| Compound | Space group | System | Method | Result |
|---|---|---|---|---|
| AuGa | Pnma, #62 | - | MACE-MPA-0 (machine-learned potential) | lowest optical phonon frequency at Γ (imaginary shown as negative) 41.58 1/cm |
| AlSiCN | P3m1, #156 | -1.5% biaxial strain in the (11-20) plane | DFT (r2SCAN) | lowest optical phonon frequency at Γ (imaginary shown as negative) 257.2 1/cm; average κ_L at 300 K 341.6 W/(m K); phonon thermal conductivity κ_ph in the plane normal to c at 300 K 381.8 W/(m K); c-axis lattice thermal conductivity at 300 K 261.1 W/(m K); direction-averaged lattice contribution to the thermal conductivity at 300 K with every element isotopically pure 353.6 W/(m K) |
| YFe₂Ga₂C | P4/mmm, #123 | +1.5% biaxial strain in the (001) plane | DFT (r2SCAN) | lowest optical phonon frequency at Γ (imaginary shown as negative) 133.9 1/cm |
| rutile tin dioxide | P4₂/mnm, #136 | +2% biaxial strain in the (100) plane | DFT (r2SCAN) | lowest optical phonon frequency at Γ (imaginary shown as negative) 133.2 1/cm |
| Zn₂SnTe₂Se₂ | P2, #3 | - | DFT (r2SCAN) | lowest optical phonon frequency at Γ (imaginary shown as negative) 55.70 1/cm |
| ordered Si₀.₅Ge₀.₅ | P3m1, #156 | at 4.5 GPa | B3LYP | lowest optical phonon frequency at Γ (imaginary shown as negative) 63.74 1/cm |
| Ti₅WC₃ | P3m1, #156 | - | MACE-MPA-0 (machine-learned potential) | lowest optical phonon frequency at Γ (imaginary shown as negative) 26.14 1/cm |
| HfZrO4 | Pmn21 | -1.5% uniaxial strain along [100] | DFT (PBEsol) | lowest optical phonon frequency at Γ (imaginary shown as negative) 94.44 1/cm; average ε_∞ 6.035; orientationally averaged refractive index in the long-wavelength limit 2.457 |